compound & case & method & remark & result \\
\hline
individual V atom on a free-standing 1H-MoSe$_{2}$ membrane with a hole of one Mo atom and the six Se atoms bonded to it & - & rev-vdW-DF2 on r2SCAN+rVV10 geometries & not checked against measurements; the top is a crossing of two electronic states; the empty opening is metastable; leaving the opening costs more & penetration barrier through the sheet from the most stable site 1.08 eV \\
Zn grain-boundary diffusion in the (11$\bar{2}$4)[1$\bar{1}$00] symmetric tilt GB of HCP Ru & - & r²SCAN & this method missed its lab check & excess energy of Zn on a substitutional site over the most favorable Zn configuration there 0.00 eV; relative stability of the Zn_Ru–V_Ru pair (energy above the most stable Zn state there) 1.48 eV; interstitial or interstitialcy Zn defect energy, with the most stable Zn state there as zero 0.77 eV \\
electron-attachment-induced cleavage of vapor-phase SnCl$_{3}$(NCO) into neutral SnCl$_{2}$(NCO) and the atomic chlorine anion & - & CCSD(T)//ωB97X-D3(BJ) & not checked against measurements & thermochemical threshold at 0 K 0.11 eV \\
GaN (gallium nitride) & complex formed by substitutional boron on the gallium site and substitutional arsenic on the nitrogen site, charge 0, Cs symmetry, atom: the defect's B, with 3 N and 1 As as neighbours & r²SCAN & - & largest eigenvalue of the on-site force-constant matrix (all other atoms held fixed) 23.3 eV/Å²; on-site force constant along the intermediate principal axis (all other atoms fixed) 15.6 eV/Å²; on-site force constant along the softest direction (all other atoms fixed) 14.8 eV/Å² \\
defect complex of an oxygen vacancy and an added hydrogen atom near the a-HfO$_{2}$/a-Al$_{2}$O$_{3}$ heterointerface & 1.9 Å into the a-HfO$_{2}$ from interface 1 & HSE06 & one site in one model; the defect moves or rebonds away from this site; a lower structure may be missing; the passivant doesn't stay bonded at the defect; a nearby site is lower; a lower state of another sort isn't counted; includes a wider rearrangement of the stack; its depth differs with its charge; not checked against measurements & energy required to remove the H atom to a free neutral atom at fixed defect charge +2 -0.95 eV \\
F_i defect in amorphous In-Ga oxide, cation ratio In:Ga = 1:5 & site where it relaxes to a fluoride ion in the -1 charge state, F coordinated to Ga (1.83 Å) and In (2.15 Å), Fermi level at the CBM, relative to ½F$_{2}$ & HISS & a learned potential made the glass; not checked against measurements; one site in one model & defect formation energy E^f[X^q] for q = -1 -3.90 eV \\
W substituting for Ti at the coincidence interface of C54 TiSi2(001) with two sheets of graphene & substituting on the most open Ti site, one solute atom per 0.59 nm², matched at 1:4 surface cells, rotated by 0.1°, graphene strained by -2.8% and -3.4%, with a the shortest axis and c the longest & r2SCAN+rVV10 & not checked against measurements; an idealized interface, with no sites tried inside the graphene & segregation energy from substitutional solution in the TiSi$_{2}$ bulk (negative when the solute is bound) 0.69 eV \\
missing nitrogen atom with 2 added fluorine atoms near the interface of Si$_{3}$N$_{4}$ with the polar faces of GaN & 1.2 Å into amorphous Si$_{3}$N$_{4}$ from interface 1 (Ga face, (0001), of GaN) & HISS & one site in one model; not checked against measurements & passivation energy referenced to molecular F$_{2}$ (negative = exothermic, E$_{F}$ at mid-gap of GaN) -9.26 eV; passivation reaction energy (negative if exothermic) from 2 HF, releasing H2 (Fermi level at mid-gap of GaN) -3.18 eV \\
Si (silicon) & complex formed by an interstitial oxygen atom and a substitutional selenium atom, charge +1, spin 1/2, about Cs symmetry, nucleus: Si with 3 Si at 2.33 to 2.35 Å and 1 Se at 2.59 Å, with the most spin, mean of 2 alike & r2SCAN on HSE06 geometries & probably depends on the cell's size & atomic spin population (Voronoi partitioning) 0.162 electrons \\
W(110) (clean) & gain peak (mostly the symmetric C-H stretch of CH2 bonded to C and Ru) in the infrared difference spectrum (after less before, reacting groups only, field normal to the surface, 20 cm-1 line width) of the step Ru(dmbd)(CO)3 → Ru(dmbd)(CO)2* + CO* (dmbd = 2,3-dimethylbutadiene), A$_{cell}$ = 1.1 nm² & r2SCAN+rVV10 & such values missed their lab check in r2SCAN+rVV10; the product may have lower forms & harmonic vibrational wavenumber ν̃ 3118 cm-1 \\
oxygen in-diffusion at the stepped Rh(211) surface & 5.6 oxygen adatoms per square nanometer (4 per cell), all left on the surface but the most weakly bound, which moves from its best surface site to its best buried site no deeper than 2.15 Å & RPBE + harmonic transition-state theory on rescaled rev-vdW-DF2 geometries and vibrations & not checked against measurements & log10 of the rate coefficient in 1/s at 200 °C -12.7; log10 of the rate coefficient in 1/s at 300 °C -8.3; log10 of the rate coefficient in 1/s at 400 °C -5.2 \\
ferroelectric orthorhombic hafnium oxide & complex formed by substitutional tantalum on the hafnium site and substitutional magnesium on the hafnium site, charge 0, spin 1/2, about C1 symmetry, nucleus: O with 3 Hf at 2.01 to 2.22 Å, 2.58 Å from the atom with the most spin & HSE06 & this charge is never the stable one; the electron may be partly the host's own & isotropic hyperfine parameter a for ¹⁷O -13.0 MHz; A$_{dip}$(¹⁷O) (A∥ = A$_{iso}$ + 2A_dip) -11.9 MHz; ¹⁷O quadrupolar coupling constant C$_{Q}$ 1.91 MHz; η$_{Q}$ 0.57; atomic spin population (Voronoi partitioning) 0.067 electrons; s contribution to the site's PAW-sphere spin magnetisation 0.002 electrons \\